Computed values

r²SCAN gives Au2GeBi (R3m) an Au-5d N(EF) per eV per Au atom of 0.13, a Ge-4s N(EF) per eV per Ge atom of 0.075, a Ge-4p N(EF) per eV per Ge atom of 0.54, a Bi-6s N(EF) per eV per Bi atom of 0.029 and a Bi-6p N(EF) per eV per Bi atom of 0.67. r2SCAN+rVV10 predicts that Sr3Pd2Bi3 (#63) has a Sr-4d N(EF) per eV per Sr atom of 0.20, a Pd-4d N(EF) per eV per Pd atom of 0.26, a Bi-6s N(EF) per eV per Bi atom of 0.026 and a Bi-6p N(EF) per eV per Bi atom of 0.41.